{"compound": "RuAl", "space_group": "Pm-3m", "system": "randomly placed Ni atoms on Ru sites, 11.8 per 100 lattice sites, or 24% of the Ru sites", "method": "GGA-PBEsol", "typical distance from Ni to the nearest Ni [Å]": 2.95, "typical distance from Ni to the nearest Ru [Å]": 2.90, "typical distance from Ni to the nearest Al [Å]": 2.54, "typical distance from Ru to the nearest Ru [Å]": 2.95, "typical distance from Ru to the nearest Al [Å]": 2.53, "typical distance from Al to the nearest Al [Å]": 2.93}